Computed values

## arsenic oxychloride (P21/c, monoclinic)
r2SCAN+rVV10 results
mean Bader charge (As): 1.72 e
mean Bader charge (O): -1.20 e
mean Bader charge (Cl): -0.52 e

## CaCu4Si3 (P4/mmm, tetragonal)
r2SCAN results
mean Bader charge (Ca): 1.38 e
mean Bader charge (Cu): -0.16 e
mean Bader charge (Si): -0.24 e

## V(PO4)(OH) (P-1, triclinic)
r2SCAN+U results
mean Bader charge (V): 2.33 e
mean Bader charge (H): 0.63 e
mean Bader charge (P): 3.90 e
mean Bader charge (O): -1.37 e

## La2YAg2Al7 (R-3m, rhombohedral)
r2SCAN results
mean Bader charge (La): 1.09 e
mean Bader charge (Y): 1.66 e
mean Bader charge (Ag): -1.58 e
mean Bader charge (Al): -0.10 e

## LiPr2IrO6 (P21/c)
r2SCAN results
mean Bader charge (Li): 0.90 e
mean Bader charge (Pr): 2.23 e
mean Bader charge (Ir): 1.95 e
mean Bader charge (O): -1.22 e

## RbRhNpS3 (P21/m, monoclinic)
r2SCAN+rVV10 results
mean Bader charge (Rb): 0.82 e
mean Bader charge (Rh): 0.20 e
mean Bader charge (Np): 1.92 e
mean Bader charge (S): -0.98 e

## χ-phase Mo5Re24
r2SCAN results
mean Bader charge (Mo): 0.72 e
mean Bader charge (Re): -0.15 e

## LaHfZn17 (R3m, rhombohedral)
r2SCAN results
mean Bader charge (La): 1.35 e
mean Bader charge (Hf): 1.46 e
mean Bader charge (Zn): -0.16 e

## Ca4Au3Si (Pmm2, orthorhombic)
r2SCAN results
mean Bader charge (Ca): 1.39 e
mean Bader charge (Au): -1.44 e
mean Bader charge (Si): -1.22 e

## cobalt aluminate (P3m1, trigonal)
r2SCAN+U results
mean Bader charge (Co): 1.36 e
mean Bader charge (Al): 2.58 e
mean Bader charge (O): -1.63 e

## Sn3As2Te6 (P-3, trigonal)
r2SCAN+rVV10 results
mean Bader charge (Sn): 0.73 e
mean Bader charge (As): 0.08 e
mean Bader charge (Te): -0.39 e

## LaPd3Si (P4mm, tetragonal)
r2SCAN results
mean Bader charge (La): 1.66 e
mean Bader charge (Pd): -0.76 e
mean Bader charge (Si): 0.62 e

## Ba3Pd8In (R3m)
r2SCAN results
mean Bader charge (Ba): 1.17 e
mean Bader charge (Pd): -0.49 e
mean Bader charge (In): 0.45 e

## C13H11N3O2 (P-1, triclinic)
r2SCAN+rVV10 results
mean Bader charge (C): 0.37 e
mean Bader charge (H): 0.14 e
mean Bader charge (O): -1.19 e
mean Bader charge (N): -1.31 e

## barium dodecahydro-closo-dodecaborate (P31c, trigonal)
r2SCAN results
mean Bader charge (Ba): 1.62 e
mean Bader charge (B): 0.50 e
mean Bader charge (H): -0.64 e

## Rb2TiHF7 (P21/m, monoclinic)
r2SCAN results
mean Bader charge (Rb): 0.93 e
mean Bader charge (Ti): 2.54 e
mean Bader charge (H): 0.75 e
mean Bader charge (F): -0.74 e

## Sr2Mg3Cd (R-3m, rhombohedral)
r2SCAN results
mean Bader charge (Sr): 1.20 e
mean Bader charge (Mg): -0.13 e
mean Bader charge (Cd): -2.00 e

## F-type samarium disilicate
r2SCAN results
mean Bader charge (Sm): 2.29 e
mean Bader charge (Si): 3.32 e
mean Bader charge (O): -1.60 e

## As2OS2 (P1)
r2SCAN+rVV10 results
mean Bader charge (As): 1.23 e
mean Bader charge (O): -1.20 e
mean Bader charge (S): -0.63 e

## Co13Ni2 (P-1, triclinic)
r2SCAN results
mean Bader charge (Co): 0.03 e
mean Bader charge (Ni): -0.20 e

## CoPt4Cu2 (Cmmm, orthorhombic)
r2SCAN results
mean Bader charge (Co): 0.68 e
mean Bader charge (Pt): -0.33 e
mean Bader charge (Cu): 0.32 e

## Sc2Rh12P7 (P-6)
r2SCAN results
mean Bader charge (Sc): 1.70 e
mean Bader charge (Rh): -0.20 e
mean Bader charge (P): -0.14 e

## spinel Tm2CdS4
r2SCAN results
mean Bader charge (Tm): 2.00 e
mean Bader charge (Cd): 1.02 e
mean Bader charge (S): -1.25 e

## Bi14WO24 (I4/m, tetragonal)
r2SCAN results
mean Bader charge (Bi): 1.93 e
mean Bader charge (W): 2.49 e
mean Bader charge (O): -1.23 e